Computed values

Cd<sub>3</sub>SnSSe<sub>3</sub> (Cm, #8) / MACE-MPA-0 (machine-learned potential) (remark: without LO-TO splitting) / top zone-centre optical mode 177 cm-1
ZnIn<sub>4</sub>P<sub>4</sub>O (R3m, #160) / hybrid DFT (HSE06) / calculated smallest direct gap 0.612 eV
CaPdSi<sub>2</sub>Ge (I4mm, #107) / DFT (PBEsol) / electronic density of states near the Fermi level (within about 0.2 eV) 0.299 states/eV per atom
YScSe<sub>2</sub>O<sub>6</sub>F<sub>2</sub> (Pm, #6) / RS-DDH / calculated smallest direct gap 6.513 eV
ZrTeS2 (Pm), +1% biaxial strain in the (001) plane / r2SCAN+D3(BJ) / first-shell S bond distance (max.) 3.176 Å / lattice strain Δd/d<sub>0</sub> of the (001) planes -0.750 %
Ti<sub>2</sub>RuNiP<sub>2</sub> (I-42d, #122) / MACE-MPA-0 (machine-learned potential) / formation energy per atom -0.7 eV per atom
PdCo<sub>2</sub>Ni<sub>2</sub>Si<sub>10</sub> (R3m, #160), under an applied pressure of 3 GPa / DFT (r2SCAN) / a-axis length 3.785 Å / unit cell dimension c 47.35 Å / D<sub>calc</sub> 5.280 g/cm^3 / mean nearest-neighbor separation 2.281 Å / average Pd-site bond length (8 nearest neighbors) 2.450 Å
Sc<sub>3</sub>Pd (Cmcm, #63) / DFT (r2SCAN) / D<sub>calc</sub> 4.585 g/cm^3 / mean nearest-neighbor separation 2.771 Å / a-axis length 3.498 Å / b 11.61 Å / unit cell dimension c 8.607 Å / average Pd-site bond length (6 nearest neighbors) 2.780 Å